aminated m-HfO2(001) slab carrying bridge-bonded NH2 (3.8 nm⁻²) and bridge-bonded OH (3.8 nm⁻²), HfCl4 adsorbed on a full inhibitor layer of butanethiol (bound by BuSH + NH2* → C4H9S* + NH3; 3.8 per nm²), surface cell area 1.06 nm² | ωB97M-V//r2SCAN+rVV10 (remark: not checked against measurements; the slab has a lower form) | molecular adsorption energy (negative if bound): -0.40 eV